Simulation summary

Zr4TiCo [P4/mcc] was studied in r2SCAN, where its E_form equals 0.00 eV per atom. AlPdNi₄P [P4/mmm, #123] was studied in r2SCAN, where its E_form equals -0.57 eV per atom.